First-principles data

r2SCANh+SOC gives In4GaP3Sb2 (R3m) (+1.6% biaxial strain in the (11-20) plane, other dimensions held) a strain energy of 6.529 meV/atom and an average in-plane stress (σ_xx + σ_yy)/2 (tensile > 0) of 2.220 GPa.
r2SCAN+D3(BJ)-ATM+SOC gives wurtzite InAs (No. 186) (+2% [11-20] uniaxial strain) a strain energy of 2.659 meV/atom and a longitudinal stress in uniaxial tension (+) or compression (−) of 1.496 GPa.
PBEsol gives Mg3Zn4O7 (No. 160) (+1% equibiaxial strain in (0001)) a strain energy of 1.836 meV/atom and an average in-plane stress (σ_xx + σ_yy)/2 (tensile > 0) of 2.473 GPa.
r²SCAN predicts that Pb3Sn3S4Se2 (No. 156) (+2% strain along the [0001] axis, no transverse cell relaxation) has a strain energy of 1.601 meV/atom and a longitudinal stress in uniaxial tension (+) or compression (−) of 0.805 GPa.
SevenNet-0 (machine-learned potential) predicts that ordered Ba0.25Sr0.75O (No. 221) (-2% equibiaxial strain in (001)) has a strain energy of 7.532 meV/atom and an average in-plane stress (σ_xx + σ_yy)/2 (tensile > 0) of -3.347 GPa.
LDA predicts that LaAlSeS (No. 6) (-1.6% equibiaxial strain in (001)) has a strain energy of 5.069 meV/atom and an average in-plane stress (σ_xx + σ_yy)/2 (tensile > 0) of -2.269 GPa.
mBEEF gives K2Li2SeTe (No. 99) (+2.4% strain along the [110] axis, no transverse cell relaxation) a strain energy of 2.093 meV/atom and a longitudinal stress in uniaxial tension (+) or compression (−) of 1.188 GPa.
PBEsol gives Al2PSb (P3m1) (+3% biaxial strain in the (0001) plane, other dimensions held) a strain energy of 20.41 meV/atom and an average in-plane stress (σ_xx + σ_yy)/2 (tensile > 0) of 4.185 GPa.